heavily doped GaAs (F-43m) with 3.12% substitution of Ga by Mn ([Mn] = 6.9×10²⁰ cm⁻³) (ordered neutral dopants, r2SCAN lattice parameters of the pristine host, site symmetry -43m, spin-orbit coupling neglected) was studied in LAK on r2SCAN geometries (remark: the same calculation in HSE06 missed its lab check; the mass is rough, as the band is strongly mixed), where its hole Drude effective mass equals 0.475 m₀ and its plasma energy Ep without background dielectric screening equals 1.41 eV.

C-doped BAs (F-43m, 6.25% of As sites substituted, 2.3×10²¹ cm⁻³) (periodic dopants in the neutral charge state, lattice vectors of the r2SCAN-relaxed undoped host, spin-orbit effects omitted) was studied in DFT-r2SCAN (remark: the same calculation in HSE06 missed its lab check), where its hole Drude effective mass equals 0.389 m₀ and its plasma energy Ep without background dielectric screening equals 2.85 eV.